Calculated properties

* MAX-phase Zr2InN(0001) on a tetragonal germanium dioxide (100) substrate: r²SCAN+rVV10 (remark: this method failed a lab check: work of separation) work of separation 5.27 J/m²
* CrVO4-type indium vanadate (001) on a monoclinic bismuth scandate (010) substrate: r²SCAN+rVV10 work of separation 1.34 J/m², shortest distance across 2.07 Å, interface dipole 0.676 eV
* cubic hafnium dodecaboride (110) on a cubic titanium nickel tin (110) substrate: r²SCAN+rVV10 (remark: this method failed a lab check: work of separation) work of separation 3.74 J/m²
* tetragonal RbAgO(110) on a zinc-blende boron nitride (110) substrate: r²SCAN+rVV10 work of separation 0.336 J/m², shortest distance across 2.96 Å, interface dipole -0.989 eV
* Pm-3m Fe4N(100) on F-43m AlSb(100), fit 2: r²SCAN+rVV10 (remark: this method failed a lab check: work of separation) work of separation 2.47 J/m²
* tetragonal tin dioxide (100) on an orthorhombic perovskite potassium niobate (010) substrate: r²SCAN+rVV10 work of separation 1.44 J/m², shortest distance across 2.01 Å, interface dipole 1.28 eV
* orthorhombic strontium zirconate (010) on a cubic strontium titanate (110) substrate: r²SCAN+rVV10 work of separation 1.50 J/m², shortest distance across 1.84 Å, interface dipole -0.316 eV
* hexagonal thulium(0001) on a trigonal lithium hexafluorozirconate (10-11) substrate, lattice match 2: r²SCAN+rVV10 (remark: this method failed a lab check: work of separation) work of separation 1.10 J/m²
* P-3m1 MgI2(0001) on R-3m Sb2Te2Se(0001): r²SCAN+rVV10 work of separation 0.233 J/m², shortest distance across 4.20 Å, interface dipole -0.125 eV
* P-3m1 MgCl2(0001) on F-43m GaAs(110): r²SCAN+rVV10 work of separation 0.155 J/m², shortest distance across 3.49 Å, interface dipole -0.0523 eV
* rutile-type iridium oxide (110) on a cubic lanthanum tristannide (110) substrate: r²SCAN+rVV10 work of separation 2.89 J/m², shortest distance across 2.16 Å, contact potential 2.69 eV
* cubic praseodymium dihydride (111) on a cubic calcium sulfide (100) substrate: r²SCAN+rVV10 (remark: this method failed a lab check: work of separation) work of separation 0.563 J/m²
* Ni(001) on La-ended La2SiO5(010) (X1 oxyorthosilicate structure): r²SCAN+rVV10 (remark: this method failed a lab check: a work of adhesion's change between two substrates) work of separation 1.29 J/m², work of adhesion (at most twice the metal's surface energy) 1.29 J/m², contact angle 124 degrees
* face-centered cubic gold(100) on a hexagonal yttrium disilicide (10-10) substrate, lattice match 3: r²SCAN+rVV10 work of separation 2.93 J/m², shortest distance across 2.46 Å, contact potential 0.588 eV
* tetragonal tin dioxide (100) on a K2NiF4-type Ba2ZrS4(001) substrate: r²SCAN+rVV10 work of separation 1.09 J/m², shortest distance across 2.43 Å, interface dipole 2.79 eV
* cubic iridium(110) on an orthorhombic BaSiN2(010) substrate: r²SCAN+rVV10 (remark: this method failed a lab check: work of separation) work of separation 1.42 J/m²
* P-31m CaSb2O6(10-12) on Pna21 ZnGeN2(010): r²SCAN+rVV10 work of separation 1.79 J/m², shortest distance across 1.87 Å, interface dipole -0.870 eV
* cubic perovskite rubidium calcium fluoride (110) on a t-ZrO2(100) substrate: r²SCAN+rVV10 work of separation 1.58 J/m², shortest distance across 2.09 Å, interface dipole -0.268 eV
* 2L-Zr5P2Se4: r²SCAN+rVV10 (remark: this method failed a lab check: work of separation) work of separation 0.384 J/m²
* face-centered cubic gold(100) on an orthorhombic niobium monoboride (010) substrate, lattice match 2: r²SCAN+rVV10 work of separation 3.60 J/m², shortest distance across 2.67 Å, contact potential 1.09 eV
* spinel zinc rhodium oxide (110) on a cubic cadmium selenide (110) substrate: r²SCAN+rVV10 work of separation 1.87 J/m², shortest distance across 2.15 Å, interface dipole -0.0604 eV
* rhombohedral barium hexafluorosilicate (11-20) on a rhombohedral barium hexafluorotitanate (11-20) substrate: r²SCAN+rVV10 work of separation 0.847 J/m², shortest distance across 2.72 Å, interface dipole -0.0905 eV
* Pm-3m BaZrO3(110) on Fm-3m PbS(110), fit 2: r²SCAN+rVV10 work of separation 1.11 J/m², shortest distance across 2.24 Å, interface dipole 0.222 eV
* Ir(001) on Li2O(111) (antifluorite structure): r²SCAN+rVV10 (remark: this method failed a lab check: a work of adhesion's change between two substrates) work of separation 1.14 J/m², work of adhesion (at most twice the metal's surface energy) 1.14 J/m², contact angle 133 degrees
* Fm-3m Ni(110) on Fm-3m Co(110), fit 3: r²SCAN+rVV10 work of separation 5.95 J/m², shortest distance across 2.44 Å, contact potential -0.258 eV
* hafnium(0001) coating on β-YF3-structured yttrium fluoride (001): r²SCAN+rVV10 (remark: this method failed a lab check: a work of adhesion's change between two substrates) work of separation 1.33 J/m², work of adhesion (at most twice the metal's surface energy) 1.33 J/m², contact angle 113 degrees
* cubic SiC2N4(110) on a cubic zinc selenide (110) substrate: r²SCAN+rVV10 work of separation 0.787 J/m², shortest distance across 2.00 Å, interface dipole 0.280 eV
* P-3m1 CaI2(0001) on P-3m1 BaMg2As2(0001): r²SCAN+rVV10 work of separation 0.258 J/m², shortest distance across 3.19 Å, interface dipole -0.796 eV
* orthorhombic lanthanum yttrium oxide (100) on a cubic zinc gallate (110) substrate: r²SCAN+rVV10 work of separation 2.45 J/m², shortest distance across 1.86 Å, interface dipole -2.07 eV
* face-centered cubic platinum(111) on a cubic scandium dodecaboride (110) substrate: r²SCAN+rVV10 work of separation 4.75 J/m², shortest distance across 2.07 Å, contact potential 1.84 eV
* trigonal magnesium antimonide (10-11) on a hexagonal cadmium sulfide (10-10) substrate: r²SCAN+rVV10 work of separation 0.675 J/m², shortest distance across 2.42 Å, interface dipole -1.05 eV
* cubic hafnium carbide (100) on a cubic calcium oxide (100) substrate, lattice match 2: r²SCAN+rVV10 (remark: this method failed a lab check: work of separation) work of separation 0.645 J/m²